First-principles data

C12F8AuN5O3 (space group C2) / rVV10 / formation energy -0.46 eV per atom
CsNbO3 (space group R3m) / RPA@r²SCAN / formation energy -2.51 eV per atom
SrSn5Te6 (space group C2/m) / r²SCAN / formation energy -0.53 eV per atom
Mo4SiC2P (space group P-6m2) / RPA@r²SCAN / formation energy -0.15 eV per atom
Bi2Sb2Se3Te3 (space group R3m), R3m order with 0% unlike pairs / rev-vdW-DF2 / formation energy -0.25 eV per atom
Ag3LaZr2 (space group P4/mmm) / r²SCAN+rVV10 (remark: doubtful: it includes the strain energy of another functional's geometry) / formation energy -0.04 eV per atom
Sr4P2ClI (space group R-3m) / PET-MAD-S 1.6 (machine-learned potential) / formation energy -1.85 eV per atom
PtAgF4 (space group C2/m) / PBEsol / formation energy -1.04 eV per atom
In2SSe2 (space group Cc) / PBEsol+D3(BJ) (remark: doubtful: it includes the strain energy of another functional's geometry) / formation energy -0.49 eV per atom
MgZn3S4 (space group P3m1) / vdW-DF-cx / formation energy -1.00 eV per atom
BaMg2Au3 (space group P4/mmm) / PBEsol / formation energy -0.56 eV per atom
STe2 (space group Fmm2) / RPA@r²SCAN (remark: doubtful: it includes the strain energy of another functional's geometry) / formation energy 0.19 eV per atom